Simulation summary

With r2SCAN+rVV10, we obtain for HfTe3(001) (P21/m)/FeS2(100) (Pa-3) a closest atomic contact across the interface of 3.25 angstrom and an interface dipole of -0.152 eV.

With r2SCAN+rVV10, we obtain for Fm-3m LaSe(100) on P63/m Si3N4(10-10) a closest atomic contact across the interface of 2.34 angstrom and an interface dipole of -2.45 eV.